| formula | symmetry | functional | L* | a* coordinate in CIELAB color space | CIELAB b* | colour coordinate C* (CIELAB) |
|---|---|---|---|---|---|---|
| Cu6Au2Ge | P2/m | r²SCAN | 86 | 0.00 | 7 | 7 |
| Ce₃Ni₂B₂N₃ | I4/mmm | r²SCAN | 69 | -1 | 2 | 3 |
| KHPo | Pm | r2SCAN+rVV10 | 68 | -6 | 16 | 17 |
| Ta2NbRu3 | P4/mmm | r²SCAN | 78 | 2 | -2 | 3 |
| LaNi5P2 | Immm | r²SCAN | 74 | 1 | 8 | 8 |
| yttrium rhodium gallium germanide YRhGa₃Ge | I4mm | r²SCAN | 79 | -3 | 1 | 3 |
| cesium silver bromide Cs₃Ag₂Br₇ | I4/mmm | r2SCAN+rVV10 | 29 | 18 | 22 | 28 |
| barium iridium platinum antimonide Ba₂Ir₃PtSb₄ | P-4m2 | r²SCAN | 71 | -1 | 7 | 7 |
| Sc₅AsP₄ | I4/m | r²SCAN | 70 | 0.00 | 2 | 2 |
| hafnium sulfide Hf₅S₈ | R-3m | r²SCAN | 48 | 26 | -15 | 30 |
| La-Sc-Pd-Al compound LaSc₂Pd₄Al | R-3m | r²SCAN | 76 | 4 | 10 | 11 |
| TiH₂Se₂ | C2/m | r2SCAN+rVV10 | 57 | 18 | 7 | 20 |
| La-Au-In compound La₃Au₉In₂ | Immm | r²SCAN | 82 | -1 | 12 | 12 |
| La-Rh-Al compound La₂RhAl₃ | R-3m | r²SCAN | 81 | -1 | 3 | 3 |
| gold bismuth arsenide AuBi₂As | R3m | r2SCAN+rVV10 | 90 | 1 | -1 | 2 |
| barium tantalum sulfide BaTaS₃ | Pnma | r²SCAN | 54 | -1 | -18 | 18 |
| La-Rh-Bi compound LaRh₃Bi | Imma | r²SCAN | 79 | 1 | 5 | 5 |
| scandium titanium nitride Sc₃TiN₄ | Cmmm | r²SCAN | 53 | -11 | -11 | 15 |
| barium copper gold phosphide BaCuAuP | P4/nmm | r²SCAN | 64 | 11 | 1 | 11 |
| Sc-Mg-Al compound Sc₂MgAl | P4/mmm | r²SCAN | 79 | 0.00 | 3 | 3 |
| Sc-Ni-Cu compound ScNiCu₂ | I-4m2 | r²SCAN | 79 | 2 | 1 | 2 |
| NiSbAs | P2/m | r²SCAN | 82 | -1 | 0.00 | 1 |
| V-Rh compound V₁₅Rh | Pm-3m | r²SCAN | 79 | 1 | 1 | 2 |
| Ta-V-Ga compound Ta₂V₃Ga | R-3m | r²SCAN | 81 | -1 | 5 | 5 |